Computed values

rev-vdW-DF2 gives the reaction SiH3CH3* → SiH2CH3* + H* on Si-terminated C54-TiSi2(111) precovered with 17.6 Ti per nm² (1.36 nm² cell) (remark: this method missed its lab check on clean surfaces' barriers; the program warned about an electronic state; an adsorbed state may be short-lived; it may split as it lands) an activation barrier from the adsorbed reactant of 0.04 eV.
RPBE//rev-vdW-DF2 predicts that CHCC* → CH* + C2* on the N-terminated ε-TaN(10-11) surface has an activation barrier from the adsorbed reactant of 1.30 eV.
RPBE//rev-vdW-DF2 predicts that the splitting of surface-bound N2H4 into 2 surface-bound NH2 fragments on the (0001) face of ruthenium already carrying 2.0 CH2CHCHCH2 per square nanometer (1.02 nm² surface supercell) has an activation barrier from the adsorbed reactant of 0.31 eV, a reverse activation barrier from the separately adsorbed products of 2.09 eV and an energy of the transition state less that on the clean surface, both relative to the gas of 0.62 eV.
r2SCAN+rVV10//rev-vdW-DF2 gives the dissociation of adsorbed RuH2(PF3)4 into adsorbed RuH(PF3)4 and H on the Al/Ru-terminated RuAl(110) surface (remark: the same calculation in rev-vdW-DF2 missed its lab check; a pose with a barely broken bond is lower; an earlier saddle may be higher; the slab's lower magnetic state isn't used; further bonds break past the saddle; the top lies below the separated reactants or products) an activation barrier from the adsorbed reactant of -0.08 eV.
rev-vdW-DF2 predicts that the Mo(CH3)F5* fragmentation step giving MoF5* + CH3* on an Mo(111) slab (remark: this method missed its lab check; a lower path, on which other bonds change too, may exist; only an estimate, as no saddle converged) has an activation barrier from the adsorbed reactant of 1.11 eV.
RPBE//rev-vdW-DF2 predicts that CH2NH(ads) → CH2N(ads) + H(ads) on Al-terminated Ni2Al3(10-11) (remark: the surface itself rearranges) has an activation barrier from the adsorbed reactant of 1.70 eV and an energy of the transition state relative to the gas-phase reactant of -0.33 eV.
optB88-vdW//rev-vdW-DF2 predicts that the reaction NiH(tmeda)Cl* → Ni(tmeda)Cl* + H* on Ni(111) (tmeda: tetramethylethylenediamine) (remark: the same calculation in rev-vdW-DF2 missed its lab check) has an activation barrier from the adsorbed reactant of 0.23 eV.
r2SCAN+rVV10//rev-vdW-DF2 predicts that the reaction CH3CH(CH3)OH* → CH3CH(CH2)OH* + H* on Ir(111) precovered with 1.9 hfac per nm² (1.61 nm² cell, hfac: hexafluoroacetylacetonate) (remark: the same calculation in rev-vdW-DF2 missed its lab check on clean surfaces' barriers) has an activation barrier from the adsorbed reactant of 0.59 eV.